Calculated properties

[HSE06 hybrid DFT] ordered Hg₀.₆Zn₀.₄S (Cm): average of the 4 shortest interatomic distances from the S site = 2.482 Å
[HSE06 hybrid DFT] Zn₂AgCu₃Si₂S₈ (C2): average of the 4 shortest interatomic distances from the S site = 2.316 Å